Ca3La5 (P4/mmm) by DFT (r2SCAN) -> volume 40.4 Å³/atom